Computed values

According to HSE06 ΔSCF on r2SCAN+rVV10 geometries, a Hf atom (in Cl3Hf; bonded to 3 Cl, and to 2 O of the surface) of the adsorbed product of the step O-H* + HfCl4 → O-HfCl3* + HCl on dimerized Si(100) (2×1) fully covered by OH/H pairs, one per dimer, with the OH groups in line along one side of the row (coverage 0.85 × 10¹⁴ cm⁻²) (remark: not checked against measurements; the product may have lower forms; less sure, as electrons probably drifted into a level that the hole pulls down; less sure for a transition metal in a compound) has a Hf 4f7/2 XPS peak shift in binding energy, referenced to Hf with 4 bonded Cl neighbours in HfCl4 vapour of -2.65 eV. At the HSE06 ΔSCF on r2SCAN+rVV10 geometries level, a surface Hf atom (bonded to 6 O and H; 1.9 Å below the adsorbate-free surface's top heavy atom; one of 2 alike) beside reacted B2H6 (rearranged) on HfO2(-111) (monoclinic, hydroxylated, 2.3 terminal OH nm⁻² + 2.3 bridging OH nm⁻²) (coverage 0.76 × 10¹⁴ cm⁻²) (remark: its lab check passed, but had no case like this; other products may be lower; less sure for a transition metal in a compound) shows a ΔEB(Hf 4f7/2) relative to the substrate line of 0.09 eV.